{"compound": "RbCsIn2Se4", "space_group": "P-6m2", "method": "PET-OMAD-S (machine-learned potential)", "lowest optical phonon at the zone centre (negative if imaginary) [cm⁻¹]": 31.71}
{"compound": "MgHf2Rh", "space_group": "P4mm", "system": "at 6 GPa", "method": "CHGNet 0.3.0 (machine-learned potential)", "lowest optical phonon at the zone centre (negative if imaginary) [cm⁻¹]": 63.75}
{"compound": "PbSi3CGe3", "space_group": "Amm2", "method": "hybrid DFT (HSE06)", "lowest optical phonon at the zone centre (negative if imaginary) [cm⁻¹]": 52.98}
{"compound": "NbF2Cl2", "space_group": "P2/c", "system": "at 4.5 GPa", "method": "HSE06+D3(BJ)", "lowest optical phonon at the zone centre (negative if imaginary) [cm⁻¹]": -135.5}
{"compound": "ordered PbGe0.5Sn0.5", "space_group": "Pmm2", "method": "PET-OMAD-S (machine-learned potential)", "lowest optical phonon at the zone centre (negative if imaginary) [cm⁻¹]": 16.87}
{"compound": "MgTe", "space_group": "R-3m", "system": "-1% uniaxial strain along [11-20]", "method": "rev-vdW-DF2", "lowest optical phonon at the zone centre (negative if imaginary) [cm⁻¹]": 59.70, "mean lattice thermal conductivity at 300 K [W/(m K)]": 5.412, "lattice thermal conductivity across the c axis at 300 K [W/(m K)]": 7.400, "lattice thermal conductivity along the c axis at 300 K [W/(m K)]": 1.436, "mean lattice thermal conductivity at 300 K with a single isotope of each element [W/(m K)]": 5.548}
{"compound": "Ga2Al2BAs5", "space_group": "R3m", "system": "+1.5% biaxial strain in the (10-10) plane, other dimensions held", "method": "DFT (r2SCAN)", "lowest optical phonon at the zone centre (negative if imaginary) [cm⁻¹]": 48.43}
{"compound": "Be3Cu5S6Se2", "space_group": "P3m1", "method": "DFT (r2SCAN)", "lowest optical phonon at the zone centre (negative if imaginary) [cm⁻¹]": 31.41}
{"compound": "Ti2Pt2NiCuAl2", "space_group": "P-4m2", "method": "SevenNet-l3i5 (machine-learned potential)", "remark": "doubtful: it relaxed to a cell whose proportions differ from the given one's by over 8%", "lowest optical phonon at the zone centre (negative if imaginary) [cm⁻¹]": -88.92}
{"compound": "TiMoN2", "space_group": "P-6", "method": "PET-OMAD-S (machine-learned potential)", "lowest optical phonon at the zone centre (negative if imaginary) [cm⁻¹]": 194.4}
{"compound": "Cs2Rb2OAt2", "space_group": "I4/mmm", "method": "DFT (r2SCAN)", "lowest optical phonon at the zone centre (negative if imaginary) [cm⁻¹]": 27.12, "mean electronic relative permittivity": 3.030, "long-wavelength refractive index (mean over directions)": 1.741}
{"compound": "Mg3AlB8", "space_group": "P6/mmm", "method": "DFT (PBEsol)", "lowest optical phonon at the zone centre (negative if imaginary) [cm⁻¹]": 115.8, "resistivity from phonons at 300 K (in the basal plane) [μΩ cm]": 4.683, "resistivity from phonons at 300 K (along c) [μΩ cm]": 7.714, "electron-phonon coupling constant λ": 0.462, "electrons' mean free path at 300 K [nm]": 27.60}
{"compound": "Rb2InScS4", "space_group": "P2/m", "method": "r2SCAN+D3(BJ)-ATM", "lowest optical phonon at the zone centre (negative if imaginary) [cm⁻¹]": 63.06, "mean electronic relative permittivity": 5.173, "long-wavelength refractive index (mean over directions)": 2.274}
{"compound": "LiNbO3-type LiTaO3", "system": "-3% uniaxial strain along [0001]", "method": "DFT (PBEsol)", "lowest optical phonon at the zone centre (negative if imaginary) [cm⁻¹]": 136.2, "mean lattice thermal conductivity at 300 K [W/(m K)]": 6.341, "lattice thermal conductivity across the c axis at 300 K [W/(m K)]": 5.687, "lattice thermal conductivity along the c axis at 300 K [W/(m K)]": 7.649, "mean lattice thermal conductivity at 300 K with a single isotope of each element [W/(m K)]": 6.357, "measured": "unstrained LiTaO3 (R3c): thermal conductivity = 4.2 W/(m K) (single crystal), thermal conductivity = 4.4 W/(m K) (298 K); unstrained LiTaO3 (trigonal, R3c): thermal conductivity = 4.4 W/(m K)"}
{"compound": "Ca3MgPSbI2", "space_group": "Pm", "system": "on the lattice of Ca3MgPAsI2", "method": "DFT (PBEsol)", "lowest optical phonon at the zone centre (negative if imaginary) [cm⁻¹]": 47.41}
{"compound": "ordered Cd0.25Hg0.25Zn0.5Se", "space_group": "P3m1", "system": "at 4 GPa", "method": "PET-OMat-S (machine-learned potential)", "lowest optical phonon at the zone centre (negative if imaginary) [cm⁻¹]": 16.58}